Relaxed structures from a DFT study of C on Si's site at the Si core of the basal 30° Shockley partial in SiC (P63mc)

They can include metastable forms and reference structures, such as a clean host or a free molecule. Learned potentials proposed many of the starting structures, and made any amorphous part.

The defect in the dipole's cell (C449Si447, charge +1, net moment 1 μB), relaxed in r2SCAN:
896
Lattice="19.1785 -20.1684 -0.681 18.2296 20.1684 0.7312 0 0 12.3107" pbc="T T T"
C 20.721 -0.311 0.019
Si 11.871 0.264 0.047
Si 17.152 0.311 0.035
Si 20.823 -2.199 0.138
C 15.402 -0.33 0.089
Si 27.57 0.554 0.139
C 17.265 -17.957 0.189
Si 20.833 -17.333 0.194
C 20.885 -15.442 0.248
C 20.901 -5.351 0.245
Si 19.108 -4.728 0.231
C 19.059 -2.833 0.161
C 24.434 -2.799 0.187
Si 15.496 -2.219 0.195
Si 26.205 -2.143 0.208
C 15.55 -15.435 0.284
Si 19.113 -14.808 0.259
C 19.14 -12.913 0.29
C 24.501 -12.926 0.313
Si 15.585 -12.287 0.325
Si 20.925 -12.289 0.291
C 15.592 -10.404 0.325
C 20.932 -10.396 0.303
Si 17.37 -9.771 0.302
Si 22.715 -9.761 0.324
C 17.363 -7.879 0.285
C 22.708 -7.857 0.319
Si 15.583 -7.261 0.299
Si 20.92 -7.243 0.285
C 15.565 -5.376 0.273
Si 13.783 -4.757 0.312
Si 24.474 -4.696 0.278
C 13.746 -2.863 0.277
Si 10.251 -2.319 0.337
C 13.804 -12.905 0.365
C 10.257 -10.397 0.428
C 26.288 -10.402 0.384
Si 12.036 -9.776 0.376
Si 28.071 -9.768 0.449
C 12.033 -7.895 0.357
Si 10.253 -7.287 0.418
Si 26.284 -7.214 0.391
C 10.249 -5.416 0.422
C 26.28 -5.3 0.358
C 28.067 -7.853 0.475
Si 8.479 -4.786 0.495
Si 29.889 -4.689 0.543
C 8.486 -2.908 0.535
C 31.666 -5.343 0.593
C 29.924 -2.781 0.606
Si 4.996 -2.222 0.649
Si 8.666 0.247 0.591
C 3.216 -2.845 0.664
Si 31.74 -2.191 0.687
C 5.07 -0.328 0.747
C 31.849 -0.296 0.845
Si 3.321 0.312 0.775
Si 35.411 0.322 0.834
Si 30.124 0.368 0.925
C 3.422 2.202 0.872
Si 7.049 2.787 0.937
C 8.847 2.114 0.989
C 30.211 2.254 1.024
Si 33.739 2.847 0.96
C 7.089 4.685 0.995
Si 5.302 5.338 0.963
Si 7.112 7.86 1.04
Si 10.698 5.296 1.122
Si 32.018 5.377 1.07
C 10.69 7.212 1.123
Si 28.488 2.958 1.162
C 28.485 4.809 1.175
Si 26.711 5.415 1.244
C 26.708 7.29 1.234
Si 12.472 7.853 1.205
Si 28.486 7.9 1.175
C 12.464 9.755 1.214
Si 24.926 10.397 1.229
C 24.928 12.278 1.224
Si 12.47 12.926 1.245
C 24.989 2.252 1.315
C 12.499 4.684 1.259
C 23.184 4.751 1.325
Si 16.078 5.35 1.329
Si 21.404 5.374 1.346
C 16.053 7.247 1.284
C 21.385 7.264 1.311
Si 17.828 7.877 1.305
Si 23.155 7.893 1.287
C 17.817 9.766 1.292
C 23.15 9.772 1.268
Si 14.247 10.391 1.26
Si 19.596 10.399 1.293
C 14.25 12.294 1.28
C 19.602 12.293 1.299
Si 17.826 12.915 1.307
Si 23.158 12.908 1.27
C 17.849 14.806 1.337
C 23.172 14.79 1.3
Si 16.078 15.439 1.335
Si 21.408 15.431 1.335
C 14.344 2.189 1.424
C 19.712 2.216 1.433
Si 12.526 2.785 1.355
Si 17.921 2.837 1.43
Si 23.221 2.868 1.376
C 17.868 4.726 1.36
C 16.125 17.335 1.395
Si 17.917 17.964 1.413
C 23.369 -0.292 1.544
Si 19.818 0.322 1.542
Si 25.099 0.365 1.464
C 17.991 19.859 1.491
C 18.07 -0.321 1.58
Si 14.456 0.298 1.602
C 19.927 -17.959 1.718
Si 18.165 -17.328 1.737
C 16.4 -2.846 1.734
C 21.741 -2.818 1.699
Si 18.156 -2.21 1.689
Si 23.511 -2.175 1.693
C 12.667 -0.352 1.695
C 18.213 -15.44 1.792
Si 16.446 -14.804 1.823
Si 21.792 -14.815 1.796
C 21.818 -12.915 1.828
Si 18.252 -12.289 1.834
C 18.26 -10.401 1.84
Si 20.039 -9.766 1.839
C 14.695 -7.882 1.847
C 20.032 -7.869 1.826
Si 18.249 -7.252 1.817
C 18.229 -5.363 1.782
C 23.588 -5.324 1.824
Si 16.444 -4.739 1.794
Si 21.787 -4.714 1.777
C 27.201 -2.73 1.804
Si 12.831 -2.235 1.808
C 16.47 -12.913 1.855
Si 12.923 -12.278 1.915
Si 23.606 -12.293 1.85
C 12.926 -10.402 1.907
C 23.61 -10.395 1.869
Si 14.702 -9.772 1.867
Si 25.394 -9.76 1.913
C 25.389 -7.845 1.92
Si 12.913 -7.268 1.884
Si 23.6 -7.226 1.863
C 12.895 -5.381 1.868
Si 11.114 -4.759 1.944
Si 27.191 -4.658 1.901
Si 9.364 -9.778 1.976
C 9.362 -7.903 1.962
Si 7.589 -7.278 2.022
Si 28.966 -7.223 2.031
C 7.597 -5.403 2.045
C 28.973 -5.314 2.046
C 11.069 -2.833 1.951
Si 5.837 -4.751 2.104
Si 7.664 -2.26 2.117
Si 28.999 -2.108 2.127
Si 32.579 -4.72 2.154
C 5.874 -2.857 2.162
C 32.624 -2.822 2.22
Si 2.344 -2.209 2.213
C 7.824 -0.368 2.195
Si 34.425 -2.201 2.261
C 2.413 -0.314 2.291
Si 0.66 0.319 2.313
Si 6.023 0.287 2.276
C 27.629 0.593 2.273
C 34.506 -0.305 2.361
C 29.045 -0.171 2.426
Si 32.752 0.333 2.396
C 6.123 2.174 2.444
Si 4.342 2.82 2.428
C 32.844 2.22 2.494
C 4.393 4.713 2.486
Si 9.781 2.726 2.619
Si 31.099 2.868 2.565
C 9.792 4.646 2.625
C 31.125 4.75 2.615
Si 8.001 5.309 2.559
C 8.008 7.222 2.584
C 27.625 2.165 2.656
Si 29.369 5.409 2.696
C 29.374 7.285 2.706
Si 9.793 7.849 2.652
C 9.787 9.757 2.678
Si 11.569 10.393 2.744
Si 25.875 2.875 2.811
C 25.845 4.758 2.795
Si 13.396 5.329 2.8
Si 24.063 5.383 2.845
C 13.376 7.232 2.76
C 24.049 7.27 2.822
Si 15.154 7.867 2.81
Si 20.494 7.885 2.847
Si 25.818 7.899 2.778
C 15.143 9.761 2.806
C 20.486 9.77 2.83
C 25.816 9.772 2.76
Si 16.924 10.395 2.828
Si 22.262 10.401 2.81
C 11.568 12.304 2.769
C 16.929 12.292 2.841
C 22.267 12.289 2.811
Si 15.15 12.916 2.828
Si 20.494 12.915 2.838
C 26.245 -0.153 2.924
C 11.608 2.135 2.897
C 22.365 2.231 2.937
C 15.193 4.714 2.868
C 20.531 4.735 2.896
Si 18.746 5.361 2.892
C 18.722 7.255 2.851
C 15.174 14.81 2.858
C 20.514 14.801 2.869
Si 18.746 15.436 2.885
C 18.789 17.33 2.942
C 17.042 2.206 2.978
Si 15.241 2.824 2.952
Si 20.58 2.849 2.957
C 15.41 -0.334 3.134
C 20.721 -0.308 3.103
Si 17.156 0.311 3.092
Si 22.468 0.34 3.055
C 19.06 -2.831 3.242
Si 20.825 -2.197 3.217
C 17.265 -17.957 3.267
Si 20.834 -17.333 3.27
C 20.886 -15.442 3.325
Si 19.113 -14.809 3.336
C 15.565 -5.377 3.347
C 20.901 -5.349 3.323
Si 19.108 -4.727 3.309
C 13.746 -2.868 3.333
C 24.483 -2.75 3.259
Si 15.496 -2.223 3.26
Si 26.283 -2.071 3.265
Si 11.794 0.254 3.296
C 15.55 -15.435 3.362
C 13.805 -12.906 3.442
C 19.14 -12.913 3.368
C 24.499 -12.923 3.391
Si 15.585 -12.288 3.401
Si 20.926 -12.289 3.368
C 15.592 -10.405 3.4
C 20.932 -10.397 3.38
Si 17.369 -9.772 3.379
Si 22.715 -9.762 3.401
C 12.033 -7.896 3.434
C 17.363 -7.879 3.361
C 22.708 -7.858 3.396
Si 15.583 -7.262 3.377
Si 20.92 -7.242 3.363
C 26.288 -5.296 3.433
Si 13.784 -4.759 3.385
Si 24.495 -4.673 3.354
C 10.256 -10.397 3.506
C 26.288 -10.402 3.461
Si 12.036 -9.778 3.452
Si 28.071 -9.768 3.527
Si 10.253 -7.289 3.486
Si 26.287 -7.211 3.467
C 10.248 -5.418 3.492
C 28.068 -7.852 3.551
Si 8.476 -4.792 3.584
Si 29.887 -4.685 3.61
C 8.474 -2.918 3.646
Si 10.23 -2.317 3.598
C 31.665 -5.341 3.669
C 3.216 -2.844 3.735
C 29.918 -2.769 3.665
Si 4.997 -2.222 3.718
Si 31.735 -2.183 3.758
C 5.078 -0.327 3.791
Si 3.325 0.312 3.833
Si 8.593 0.262 3.841
C 31.806 -0.288 3.902
Si 35.413 0.322 3.911
C 3.424 2.202 3.947
Si 30.044 0.372 3.961
Si 7.035 2.802 4.022
Si 33.739 2.847 4.037
Si 5.299 5.343 4.042
C 8.812 2.138 4.085
C 30.205 2.241 4.106
C 7.081 4.695 4.074
Si 32.019 5.376 4.146
Si 7.111 7.86 4.117
C 10.219 -0.507 4.16
Si 28.467 2.866 4.192
C 28.47 4.754 4.228
Si 10.7 5.297 4.196
C 10.691 7.212 4.199
C 12.504 4.688 4.33
Si 26.71 5.401 4.315
C 26.709 7.28 4.31
Si 12.473 7.853 4.282
Si 28.484 7.9 4.25
C 12.464 9.755 4.292
C 23.151 9.772 4.343
Si 14.247 10.391 4.338
Si 24.926 10.397 4.305
C 24.929 12.279 4.3
Si 12.469 12.927 4.322
Si 23.158 12.908 4.345
C 25.016 2.27 4.393
Si 12.539 2.796 4.426
Si 23.231 2.868 4.45
C 17.867 4.725 4.438
C 23.188 4.751 4.402
Si 16.077 5.349 4.407
Si 21.407 5.374 4.421
C 16.052 7.246 4.362
C 21.386 7.263 4.388
Si 17.828 7.876 4.382
Si 23.156 7.893 4.362
C 17.817 9.766 4.37
Si 19.596 10.399 4.37
C 14.249 12.295 4.357
C 19.601 12.292 4.377
Si 17.826 12.915 4.385
C 17.849 14.806 4.415
C 23.173 14.791 4.373
Si 16.078 15.438 4.413
Si 21.408 15.431 4.411
Si 25.194 0.4 4.474
C 14.36 2.191 4.496
C 19.71 2.216 4.511
Si 17.918 2.836 4.508
C 16.125 17.335 4.472
Si 17.917 17.963 4.491
C 23.43 -0.279 4.588
Si 19.808 0.322 4.619
C 17.992 19.859 4.571
C 18.053 -0.319 4.659
Si 14.541 0.297 4.664
C 19.929 -17.961 4.796
Si 18.165 -17.33 4.815
C 16.39 -2.842 4.812
C 21.755 -2.811 4.77
Si 18.15 -2.208 4.766
Si 23.53 -2.167 4.761
C 12.851 -0.367 4.752
C 18.213 -15.44 4.87
Si 16.445 -14.805 4.901
Si 21.789 -14.811 4.875
C 16.469 -12.913 4.933
C 21.817 -12.913 4.906
Si 18.252 -12.289 4.912
Si 23.606 -12.293 4.928
C 18.259 -10.401 4.917
C 23.61 -10.394 4.946
Si 14.706 -9.78 4.945
Si 20.039 -9.767 4.916
C 14.705 -7.896 4.925
C 20.031 -7.87 4.902
Si 18.247 -7.252 4.895
Si 23.601 -7.225 4.934
C 12.929 -5.421 4.945
C 18.226 -5.362 4.859
C 23.592 -5.323 4.89
Si 16.439 -4.737 4.872
Si 21.792 -4.711 4.851
C 27.206 -2.721 4.897
Si 12.876 -2.262 4.882
Si 12.92 -12.281 4.99
C 12.925 -10.404 4.984
Si 25.394 -9.759 4.99
C 9.365 -7.895 5.041
C 25.39 -7.845 4.996
Si 12.93 -7.288 4.961
Si 11.155 -4.839 5.018
Si 27.191 -4.656 4.977
C 11.169 -3.01 5.02
Si 9.365 -9.775 5.053
Si 7.588 -7.28 5.101
Si 28.967 -7.222 5.107
C 7.589 -5.407 5.125
C 28.976 -5.31 5.121
Si 5.828 -4.757 5.183
Si 32.578 -4.72 5.23
C 5.842 -2.871 5.242
Si 7.601 -2.252 5.198
Si 29.023 -2.155 5.212
C 32.622 -2.821 5.292
Si 2.351 -2.209 5.291
Si 34.424 -2.201 5.335
C 7.613 -0.358 5.295
C 2.431 -0.313 5.368
C 34.501 -0.305 5.429
Si 0.668 0.318 5.391
Si 5.926 0.303 5.367
C 29.161 -0.264 5.502
Si 32.745 0.333 5.453
C 6.099 2.188 5.524
Si 4.332 2.831 5.508
C 32.84 2.219 5.568
Si 31.096 2.867 5.635
C 4.387 4.721 5.565
Si 8.003 5.31 5.635
Si 9.8 2.74 5.687
C 9.797 4.653 5.702
C 31.122 4.747 5.689
C 8.008 7.223 5.662
Si 9.793 7.849 5.729
C 27.594 2.348 5.79
Si 29.363 5.396 5.755
C 13.374 7.23 5.838
C 29.37 7.275 5.774
C 9.787 9.757 5.755
C 25.817 9.773 5.836
Si 11.569 10.393 5.821
C 11.569 12.304 5.847
C 10.245 -0.516 5.9
Si 25.833 2.931 5.911
C 15.192 4.713 5.949
C 25.825 4.791 5.882
Si 13.394 5.326 5.88
Si 24.051 5.4 5.925
C 18.723 7.255 5.928
C 24.043 7.28 5.901
Si 15.154 7.866 5.888
Si 20.494 7.885 5.924
Si 25.818 7.9 5.854
C 15.143 9.76 5.883
C 20.486 9.77 5.907
Si 16.924 10.395 5.906
Si 22.262 10.402 5.887
C 16.929 12.292 5.918
C 22.268 12.29 5.888
Si 15.15 12.916 5.906
Si 20.494 12.915 5.916
C 15.173 14.81 5.936
C 20.515 14.802 5.946
Si 27.615 0.545 6.019
C 11.639 2.154 5.956
C 22.371 2.231 6.01
Si 15.238 2.823 6.032
Si 20.583 2.848 6.032
C 20.533 4.735 5.972
Si 18.747 5.361 5.968
Si 18.747 15.437 5.963
C 18.792 17.332 6.02
C 25.999 -0.279 6.101
Si 22.485 0.342 6.115
C 17.04 2.206 6.06
C 15.402 -0.33 6.244
C 20.733 -0.309 6.166
Si 11.87 0.264 6.203
Si 17.152 0.312 6.189
C 17.262 -17.958 6.344
Si 20.832 -17.333 6.349
C 19.063 -2.831 6.314
C 24.447 -2.793 6.344
Si 15.496 -2.219 6.35
Si 20.829 -2.198 6.289
C 15.546 -15.436 6.439
C 20.885 -15.442 6.403
Si 19.112 -14.809 6.414
C 19.14 -12.913 6.446
Si 20.925 -12.289 6.446
C 17.363 -7.879 6.44
Si 20.92 -7.242 6.438
C 15.565 -5.376 6.427
C 20.903 -5.349 6.396
Si 19.11 -4.727 6.384
Si 24.478 -4.695 6.433
C 13.746 -2.863 6.432
Si 26.225 -2.155 6.365
C 13.802 -12.907 6.52
C 24.501 -12.926 6.469
Si 15.583 -12.288 6.48
C 15.591 -10.405 6.481
C 20.933 -10.396 6.457
C 26.288 -10.401 6.538
Si 12.036 -9.778 6.531
Si 17.369 -9.772 6.457
Si 22.715 -9.761 6.477
C 12.033 -7.896 6.512
C 22.709 -7.857 6.47
Si 15.583 -7.262 6.454
Si 26.286 -7.213 6.545
C 26.284 -5.297 6.511
Si 13.783 -4.757 6.467
Si 10.25 -2.319 6.492
C 10.257 -10.399 6.582
Si 28.071 -9.767 6.604
C 28.068 -7.851 6.628
Si 10.253 -7.287 6.573
C 10.25 -5.416 6.577
C 31.67 -5.346 6.747
Si 8.479 -4.786 6.651
Si 29.893 -4.7 6.693
C 8.486 -2.908 6.69
Si 8.666 0.247 6.747
C 3.216 -2.845 6.819
C 29.933 -2.797 6.752
Si 4.996 -2.222 6.804
Si 31.747 -2.194 6.839
C 5.069 -0.328 6.903
Si 3.32 0.312 6.931
C 31.861 -0.297 6.986
Si 35.405 0.322 6.986
C 3.422 2.202 7.027
Si 30.141 0.359 7.057
C 8.847 2.114 7.144
Si 7.049 2.787 7.093
Si 33.735 2.845 7.114
Si 5.303 5.338 7.119
C 30.203 2.243 7.182
C 7.089 4.685 7.15
Si 32.014 5.374 7.224
Si 7.112 7.86 7.195
Si 28.49 2.963 7.306
C 28.482 4.81 7.321
Si 10.698 5.296 7.277
C 10.69 7.213 7.278
Si 28.486 7.896 7.327
C 12.499 4.684 7.414
Si 26.705 5.42 7.4
C 16.053 7.247 7.439
C 26.707 7.292 7.389
Si 12.473 7.853 7.36
Si 23.153 7.897 7.441
C 12.464 9.755 7.37
C 17.817 9.766 7.447
C 23.149 9.775 7.421
Si 14.248 10.39 7.416
Si 19.596 10.4 7.447
Si 24.926 10.397 7.383
C 14.251 12.293 7.435
C 24.928 12.278 7.378
Si 12.472 12.924 7.4
Si 23.158 12.908 7.425
C 24.998 2.257 7.481
Si 12.526 2.785 7.51
Si 23.219 2.871 7.534
C 17.869 4.726 7.515
C 23.183 4.754 7.481
Si 16.078 5.35 7.484
Si 21.403 5.375 7.5
C 21.384 7.265 7.466
Si 17.828 7.877 7.46
C 19.601 12.293 7.454
Si 17.825 12.916 7.462
C 17.848 14.806 7.492
C 23.172 14.79 7.455
Si 16.077 15.439 7.49
Si 21.408 15.431 7.491
C 16.122 17.336 7.549
Si 25.074 0.369 7.614
C 14.344 2.189 7.579
C 19.714 2.216 7.586
Si 17.922 2.837 7.584
Si 17.915 17.964 7.568
C 17.987 19.86 7.646
C 18.072 -0.321 7.731
C 23.36 -0.297 7.692
Si 19.821 0.322 7.692
Si 18.157 -2.21 7.842
Si 23.507 -2.185 7.848
Si 14.456 0.298 7.757
C 19.925 -17.96 7.873
Si 18.163 -17.329 7.892
C 18.212 -15.44 7.947
C 18.23 -5.363 7.935
Si 16.444 -4.739 7.948
Si 21.785 -4.718 7.931
C 16.4 -2.846 7.888
C 21.739 -2.82 7.852
C 12.667 -0.352 7.85
Si 16.445 -14.805 7.978
Si 21.792 -14.815 7.951
C 16.469 -12.914 8.009
C 21.818 -12.915 7.983
Si 18.251 -12.289 7.989
Si 23.606 -12.293 8.005
C 18.26 -10.401 7.995
C 23.61 -10.394 8.023
Si 14.702 -9.773 8.022
Si 20.039 -9.767 7.993
C 14.695 -7.883 8.003
C 20.033 -7.87 7.979
Si 12.913 -7.268 8.039
Si 18.249 -7.252 7.972
Si 23.599 -7.231 8.015
C 12.895 -5.381 8.023
C 23.585 -5.332 7.973
C 27.201 -2.729 7.978
Si 12.831 -2.235 7.963
Si 12.922 -12.278 8.07
C 12.926 -10.402 8.062
Si 9.365 -9.778 8.13
Si 25.394 -9.76 8.068
C 9.363 -7.903 8.117
C 25.389 -7.846 8.073
Si 11.114 -4.759 8.099
Si 27.189 -4.666 8.06
C 11.069 -2.833 8.106
Si 7.589 -7.278 8.177
Si 28.966 -7.225 8.187
C 7.597 -5.403 8.2
C 28.975 -5.314 8.203
Si 5.837 -4.751 8.26
Si 32.578 -4.721 8.311
C 5.874 -2.857 8.318
Si 7.664 -2.26 8.272
Si 29.035 -2.174 8.289
C 32.622 -2.821 8.378
Si 2.343 -2.209 8.369
Si 34.425 -2.201 8.418
C 7.824 -0.368 8.35
C 2.411 -0.314 8.446
Si 6.023 0.287 8.431
C 34.503 -0.306 8.518
Si 0.658 0.319 8.468
C 29.223 -0.286 8.578
Si 32.749 0.332 8.554
C 6.123 2.174 8.599
Si 4.342 2.82 8.584
C 4.393 4.713 8.642
Si 27.607 0.547 8.659
C 32.838 2.218 8.651
Si 31.093 2.864 8.725
Si 8.001 5.309 8.714
C 8.008 7.223 8.739
Si 9.781 2.726 8.775
C 9.792 4.646 8.78
C 31.12 4.747 8.771
Si 9.793 7.849 8.807
C 9.787 9.757 8.833
C 27.607 2.355 8.869
Si 29.366 5.409 8.854
C 13.376 7.232 8.915
C 29.372 7.284 8.86
Si 25.816 7.903 8.934
C 25.815 9.774 8.915
Si 11.569 10.393 8.899
C 11.569 12.303 8.925
Si 25.836 2.927 8.994
C 15.193 4.713 9.023
C 25.825 4.791 8.958
Si 13.396 5.329 8.955
Si 18.746 5.362 9.047
Si 24.05 5.4 9.004
C 18.722 7.255 9.006
C 24.043 7.281 8.978
Si 15.154 7.866 8.966
Si 20.493 7.886 9.003
C 15.143 9.76 8.961
C 20.485 9.771 8.985
Si 16.925 10.395 8.984
Si 22.261 10.403 8.965
C 16.93 12.293 8.996
C 22.266 12.29 8.966
Si 15.151 12.916 8.984
Si 20.494 12.915 8.994
C 15.174 14.81 9.014
C 20.513 14.802 9.024
Si 18.746 15.436 9.041
C 11.609 2.135 9.052
C 17.043 2.206 9.132
C 22.363 2.23 9.093
Si 15.242 2.824 9.107
Si 20.578 2.849 9.113
C 20.53 4.736 9.052
C 18.788 17.331 9.097
C 26.047 -0.256 9.182
Si 17.158 0.311 9.246
Si 22.457 0.337 9.214
C 15.411 -0.334 9.288
C 20.713 -0.311 9.254
C 17.264 -17.957 9.422
Si 20.833 -17.333 9.424
C 19.057 -2.833 9.396
C 24.448 -2.79 9.421
Si 15.496 -2.223 9.414
Si 20.82 -2.2 9.371
Si 26.231 -2.14 9.45
C 15.549 -15.435 9.517
C 20.885 -15.442 9.48
Si 19.112 -14.809 9.491
C 19.14 -12.914 9.523
C 24.499 -12.923 9.546
Si 20.925 -12.289 9.523
C 20.932 -10.397 9.535
Si 17.37 -9.771 9.534
C 17.364 -7.879 9.516
C 22.707 -7.861 9.55
Si 15.584 -7.262 9.532
Si 20.919 -7.244 9.517
C 15.566 -5.376 9.502
C 20.899 -5.352 9.477
Si 13.785 -4.759 9.54
Si 19.107 -4.729 9.464
Si 24.478 -4.695 9.512
C 13.747 -2.868 9.488
Si 11.794 0.254 9.451
C 13.804 -12.905 9.597
Si 15.585 -12.287 9.556
C 15.592 -10.405 9.555
C 26.288 -10.402 9.616
Si 12.036 -9.776 9.608
Si 22.714 -9.763 9.556
C 12.033 -7.895 9.589
Si 10.253 -7.289 9.641
Si 26.285 -7.215 9.623
C 10.248 -5.418 9.647
C 26.282 -5.301 9.59
C 10.257 -10.395 9.662
Si 28.071 -9.768 9.682
C 28.067 -7.853 9.707
Si 8.476 -4.792 9.74
C 31.667 -5.344 9.827
Si 29.889 -4.696 9.779
C 8.474 -2.918 9.801
C 29.921 -2.788 9.845
Si 10.23 -2.317 9.753
C 3.216 -2.844 9.89
Si 4.997 -2.222 9.873
Si 31.737 -2.188 9.925
C 5.078 -0.327 9.946
Si 3.324 0.312 9.987
Si 8.594 0.262 9.996
C 31.823 -0.291 10.082
Si 35.412 0.322 10.068
C 3.424 2.202 10.102
Si 30.073 0.368 10.183
C 8.812 2.138 10.24
Si 7.035 2.802 10.177
Si 33.739 2.847 10.193
C 7.081 4.695 10.23
Si 5.299 5.343 10.197
C 10.219 -0.507 10.315
C 30.196 2.243 10.269
Si 32.018 5.377 10.302
Si 7.111 7.86 10.273
Si 28.469 2.914 10.416
C 28.475 4.785 10.408
Si 10.7 5.297 10.351
C 10.691 7.212 10.355
Si 12.473 7.852 10.438
Si 28.485 7.903 10.408
C 12.464 9.755 10.448
C 12.504 4.688 10.485
Si 26.707 5.416 10.48
C 16.052 7.246 10.517
C 21.384 7.265 10.544
C 26.708 7.291 10.467
Si 17.827 7.877 10.538
Si 23.152 7.898 10.519
C 17.817 9.766 10.525
C 23.15 9.776 10.499
Si 14.248 10.391 10.493
Si 19.596 10.399 10.526
Si 24.926 10.399 10.461
C 14.25 12.294 10.513
C 19.602 12.293 10.532
C 24.929 12.28 10.455
Si 12.47 12.924 10.479
Si 17.826 12.915 10.54
Si 23.158 12.908 10.501
C 23.172 14.791 10.528
C 25.003 2.263 10.559
Si 12.539 2.795 10.581
Si 23.223 2.869 10.611
C 17.866 4.725 10.594
C 23.183 4.753 10.558
Si 16.077 5.348 10.562
Si 21.403 5.375 10.578
C 17.849 14.806 10.571
Si 16.078 15.439 10.569
Si 21.408 15.431 10.566
C 16.125 17.335 10.629
Si 17.917 17.964 10.647
Si 25.119 0.377 10.697
C 14.361 2.191 10.651
C 19.708 2.215 10.666
Si 17.917 2.835 10.663
C 17.991 19.859 10.727
C 18.051 -0.32 10.814
C 23.379 -0.289 10.76
Si 14.542 0.297 10.819
Si 19.806 0.32 10.776
C 21.739 -2.819 10.928
Si 18.149 -2.209 10.922
Si 23.507 -2.178 10.923
C 12.851 -0.367 10.907
C 19.929 -17.96 10.951
Si 18.166 -17.329 10.97
C 18.213 -15.44 11.025
Si 21.788 -14.811 11.03
C 18.226 -5.363 11.015
C 23.584 -5.334 11.05
Si 16.439 -4.738 11.027
Si 21.785 -4.717 11.008
C 16.389 -2.842 10.967
Si 12.876 -2.262 11.037
Si 16.446 -14.804 11.056
C 16.469 -12.912 11.087
C 21.816 -12.913 11.061
Si 12.923 -12.277 11.147
Si 18.252 -12.289 11.067
Si 23.605 -12.294 11.084
C 12.927 -10.4 11.14
C 18.259 -10.401 11.073
C 23.609 -10.395 11.102
Si 14.707 -9.778 11.1
Si 20.039 -9.767 11.071
Si 25.394 -9.761 11.146
C 14.706 -7.895 11.08
C 20.031 -7.87 11.058
Si 12.931 -7.287 11.117
Si 18.247 -7.252 11.05
Si 23.598 -7.232 11.093
C 12.929 -5.42 11.1
Si 27.186 -4.662 11.139
C 27.189 -2.73 11.057
Si 9.366 -9.773 11.209
C 9.365 -7.894 11.196
C 25.389 -7.847 11.152
Si 11.155 -4.839 11.173
C 11.169 -3.009 11.176
Si 7.588 -7.279 11.257
Si 28.965 -7.224 11.265
C 7.589 -5.407 11.28
C 28.971 -5.314 11.283
Si 5.827 -4.757 11.338
Si 32.578 -4.721 11.388
C 5.842 -2.87 11.397
Si 7.601 -2.252 11.354
Si 2.351 -2.209 11.446
Si 29.007 -2.14 11.384
C 32.624 -2.822 11.454
Si 34.425 -2.201 11.494
C 7.613 -0.358 11.45
C 2.431 -0.313 11.523
Si 0.669 0.318 11.546
Si 5.927 0.303 11.522
C 34.505 -0.305 11.592
Si 32.752 0.334 11.626
C 29.113 -0.243 11.702
C 6.099 2.188 11.679
C 32.843 2.22 11.726
Si 4.332 2.831 11.664
C 4.386 4.721 11.72
Si 9.8 2.74 11.842
Si 31.1 2.871 11.798
C 31.125 4.753 11.846
Si 8.002 5.31 11.791
C 8.008 7.223 11.817
C 9.797 4.653 11.857
Si 29.369 5.411 11.925
C 29.374 7.286 11.936
Si 9.793 7.848 11.885
C 9.787 9.756 11.911
C 27.586 2.342 11.977
C 25.822 4.795 12.037
Si 13.394 5.326 12.036
C 13.374 7.23 11.994
Si 15.153 7.866 12.044
Si 25.817 7.903 12.012
C 15.142 9.76 12.039
C 25.816 9.776 11.992
Si 11.569 10.393 11.977
Si 22.262 10.402 12.044
C 11.568 12.303 12.003
C 22.268 12.291 12.044
C 10.245 -0.516 12.055
C 11.639 2.154 12.111
Si 25.835 2.931 12.073
C 15.191 4.713 12.105
C 20.53 4.736 12.129
Si 18.746 5.362 12.125
Si 24.05 5.401 12.081
C 18.722 7.255 12.084
C 24.043 7.282 12.055
Si 20.494 7.885 12.081
C 20.486 9.771 12.063
Si 16.924 10.395 12.061
C 16.929 12.292 12.074
Si 15.151 12.916 12.062
Si 20.495 12.915 12.072
C 15.174 14.81 12.092
C 20.516 14.802 12.101
Si 18.748 15.437 12.118
C 25.968 -0.28 12.25
C 17.04 2.206 12.215
C 22.362 2.23 12.168
Si 15.238 2.823 12.188
Si 20.579 2.848 12.189
C 18.793 17.332 12.175
Si 22.469 0.338 12.285
